DFT results

| crystal | system | functional | remark | ΔE_overall per atom removed [eV] |
|---|---|---|---|---|
| amorphous form of AlOF | reaction Al* + 3 F* + 2 H2(g) → Al vacancy + AlH2F(g) + 2 HF(g) at a top Al atom (originally bonded to 4 F and 2 O), 1.39 nm² cell of a rebuilt version of the surface | ωB97M-V//r2SCAN+rVV10 | r2SCAN+rVV10 missed its lab check on which materials etch; one site of one small amorphous model | 8.66 |